Calculations on cubic Li2NiPdH6 (No. 225) with r2SCAN meta-GGA yield a calculated energy band gap of 0.0 eV. With HSE06 hybrid DFT, we obtain for tetragonal Pd6Au2Sn (No. 136) a calculated energy band gap of 0.0 eV.